Crystal & Symmetry & Functional & Result \\
\hline
Na$_{5}$GaGe$_{2}$ & P2$_{1}$/m, no. 11 & r2SCAN & B/G 1.74; longitudinal sound velocity 3.83 km/s; speed of sound (transverse waves) 2.19 km/s; Debye-averaged speed of sound 2.43 km/s; Debye characteristic temperature 243 K; minimal lattice thermal conductivity (k$_{min}$) 0.52 W m⁻¹ K⁻¹ \\
Ag$_{4}$OF$_{2}$ & C2/m, no. 12 & r2SCAN & formation energy -0.69 eV atom⁻¹ \\